Computed values

Calculations on hexagonal Laves phase Be2Re (single-crystalline, specularity parameter p = 0, average over crystal orientations) with RPBE + a Boltzmann size-effect model (remark: not checked against measurements; its bulk resistivity comes from a calculation that missed its lab check) yield a ρ_film (5 nm, 295 K) of 27.2 uOhm cm, a ρ_film (10 nm, 295 K) of 22.1 uOhm cm, a ρ_film (20 nm, 295 K) of 19.6 uOhm cm and a ρ_film (50 nm, 295 K) of 18.1 uOhm cm.
With RPBE + a Boltzmann size-effect model, we obtain for InPd3 in Pm-3m, #221 (single-crystalline, specularity parameter p = 0, average over crystal orientations) (remark: not checked against measurements; its bulk resistivity comes from a calculation that missed its lab check) a ρ_film (5 nm, 295 K) of 23.3 uOhm cm, a ρ_film (10 nm, 295 K) of 18.0 uOhm cm, a ρ_film (20 nm, 295 K) of 15.0 uOhm cm and a ρ_film (50 nm, 295 K) of 13.2 uOhm cm.
With r2SCAN + a Boltzmann size-effect model, we obtain for B4V3 in Immm, #71 (monocrystalline with (111) top facet, current flow in the plane of that facet and normal to [1-10], zero surface specularity) (remark: not checked against measurements; its bulk resistivity comes from a calculation that missed its lab check) a ρ_film (5 nm, 295 K) of 19.4 uOhm cm, a ρ_film (10 nm, 295 K) of 15.1 uOhm cm and a ρ_film (20 nm, 295 K) of 12.7 uOhm cm.
With PBEsol + a Boltzmann size-effect model, we obtain for PtAg3 in Pm-3m (averaged over orientations, single crystal with fully diffuse surfaces) (remark: not checked against measurements; its bulk resistivity comes from a calculation that missed its lab check) a ρ_film (5 nm, 295 K) of 11.1 uOhm cm, a ρ_film (10 nm, 295 K) of 7.28 uOhm cm, a ρ_film (20 nm, 295 K) of 5.13 uOhm cm and a ρ_film (50 nm, 295 K) of 3.68 uOhm cm.
With r2SCAN + a Boltzmann size-effect model, we obtain for CaCu5-type Cu5Sr (monocrystalline with (10-10) top facet, current flow in the plane of that facet and normal to [0001], zero surface specularity) (remark: not checked against measurements; its bulk resistivity comes from a calculation that missed its lab check) a ρ_film (5 nm, 295 K) of 22.4 uOhm cm, a ρ_film (10 nm, 295 K) of 18.6 uOhm cm and a ρ_film (20 nm, 295 K) of 16.3 uOhm cm.
Calculations on Pt2CdZn in P4/mmm (averaged over orientations, single crystal with fully diffuse surfaces) with RPBE + a Boltzmann size-effect model (remark: not checked against measurements; its bulk resistivity comes from a calculation that missed its lab check) yield a ρ_film (5 nm, 295 K) of 14.6 uOhm cm, a ρ_film (10 nm, 295 K) of 9.83 uOhm cm, a ρ_film (20 nm, 295 K) of 7.15 uOhm cm and a ρ_film (50 nm, 295 K) of 5.35 uOhm cm.
With r2SCAN + a Boltzmann size-effect model, we obtain for hcp Zn in P63/mmc, #194 (monocrystalline with (11-20) top facet, current flow along [1-100], zero surface specularity) a ρ_film (5 nm, 295 K) of 21.6 uOhm cm, a ρ_film (10 nm, 295 K) of 14.2 uOhm cm and a ρ_film (20 nm, 295 K) of 10.3 uOhm cm.
With r2SCAN + a Boltzmann size-effect model, we obtain for CsCl-type BeCu (monocrystalline with (001) top facet, current flow in the plane of that facet and normal to [100], zero surface specularity) (remark: not checked against measurements; its bulk resistivity comes from a calculation that missed its lab check) a ρ_film (5 nm, 295 K) of 8.89 uOhm cm, a ρ_film (10 nm, 295 K) of 6.54 uOhm cm and a ρ_film (20 nm, 295 K) of 5.22 uOhm cm.
With r2SCAN + a Boltzmann size-effect model, we obtain for RhTi2 in I4/mmm, #139 (monocrystalline with (100) top facet, current flow in the plane of that facet and normal to [010], zero surface specularity) (remark: not checked against measurements; its bulk resistivity comes from a calculation that missed its lab check) a ρ_film (5 nm, 295 K) of 46.6 uOhm cm, a ρ_film (10 nm, 295 K) of 31.1 uOhm cm and a ρ_film (20 nm, 295 K) of 22.8 uOhm cm.
Calculations on GeSc in Cmcm, #63 (monocrystalline with (100) top facet, current flow along [001], zero surface specularity) with r2SCAN + a Boltzmann size-effect model (remark: not checked against measurements; its bulk resistivity comes from a calculation that missed its lab check) yield a ρ_film (5 nm, 295 K) of 14.4 uOhm cm, a ρ_film (10 nm, 295 K) of 12.7 uOhm cm and a ρ_film (20 nm, 295 K) of 11.8 uOhm cm.
With r2SCAN + a Boltzmann size-effect model, we obtain for NTa2 in P-3m1, #164 (monocrystalline with (0001) top facet, current flow in the plane of that facet and normal to [11-20], zero surface specularity) (remark: not checked against measurements; its bulk resistivity comes from a calculation that missed its lab check) a ρ_film (5 nm, 295 K) of 36.0 uOhm cm, a ρ_film (10 nm, 295 K) of 29.1 uOhm cm and a ρ_film (20 nm, 295 K) of 25.5 uOhm cm.
With r2SCAN + a Boltzmann size-effect model, we obtain for AlMgSi in Pnma, #62 (monocrystalline with (100) top facet, current flow in the plane of that facet and normal to [010], zero surface specularity) (remark: not checked against measurements; its bulk resistivity comes from a calculation that missed its lab check) a ρ_film (5 nm, 295 K) of 17.3 uOhm cm, a ρ_film (10 nm, 295 K) of 14.1 uOhm cm and a ρ_film (20 nm, 295 K) of 12.2 uOhm cm.
With r2SCAN + a Boltzmann size-effect model, we obtain for Ga3Ni5 in Cmmm, #65 (averaged over crystallographic orientations, no grain boundaries, Fuchs-Sondheimer p = 0, b > a) (remark: not checked against measurements; its bulk resistivity comes from a calculation that missed its lab check) a ρ_film (5 nm, 295 K) of 26.5 uOhm cm, a ρ_film (10 nm, 295 K) of 20.2 uOhm cm, a ρ_film (20 nm, 295 K) of 16.8 uOhm cm and a ρ_film (50 nm, 295 K) of 14.8 uOhm cm.
Calculations on 6R-CaSi2 (monocrystalline with (10-11) top facet, current flow in the plane of that facet and normal to [-12-10], zero surface specularity) with r2SCAN + a Boltzmann size-effect model (remark: not checked against measurements; its bulk resistivity comes from a calculation that missed its lab check) yield a ρ_film (5 nm, 295 K) of 74.6 uOhm cm, a ρ_film (10 nm, 295 K) of 51.7 uOhm cm and a ρ_film (20 nm, 295 K) of 39.3 uOhm cm.
With r2SCAN + a Boltzmann size-effect model, we obtain for Cu3Au-type Cu3Pd (monocrystalline with (001) top facet, current flow in the plane of that facet and normal to [100], zero surface specularity) (remark: not checked against measurements; its bulk resistivity comes from a calculation that missed its lab check) a ρ_film (5 nm, 295 K) of 7.95 uOhm cm, a ρ_film (10 nm, 295 K) of 5.79 uOhm cm and a ρ_film (20 nm, 295 K) of 4.42 uOhm cm.
With r2SCAN+SOC + a Boltzmann size-effect model, we obtain for GaLi2Pd in F-43m, #216 (single-crystalline, specularity parameter p = 0, average over crystal orientations) (remark: not checked against measurements; its bulk resistivity comes from a calculation that missed its lab check) a ρ_film (5 nm, 295 K) of 16.5 uOhm cm, a ρ_film (10 nm, 295 K) of 12.7 uOhm cm, a ρ_film (20 nm, 295 K) of 10.6 uOhm cm and a ρ_film (50 nm, 295 K) of 9.44 uOhm cm.